Computed values

PET-OMAD-S (machine-learned potential) run on calcium vanadium chromium boride CaVCrB6 (space group Imm2), -1.6% biaxial strain parallel to (001) finished: strain energy per atom = 5.970 meV per atom, mean biaxial stress (tension positive) = -6.593 GPa
SevenNet-0 (machine-learned potential) run on TiMo2TaSi4 (space group Pmm2), +1.2% biaxial strain in the (100) plane finished: strain energy per atom = 2.873 meV per atom, mean biaxial stress (tension positive) = 2.621 GPa
BEEF-vdW run on In3GaAsSb3 (space group R3m), -1.6% biaxial strain parallel to (10-10) finished: strain energy per atom = 4.108 meV per atom, mean biaxial stress (tension positive) = -1.224 GPa
r2SCAN run on CaPb3Ge2O8 (space group C2), uniaxially strained by -0.5% along [010] finished: strain energy per atom = 0.137 meV per atom, uniaxial stress (tension positive) = -0.582 GPa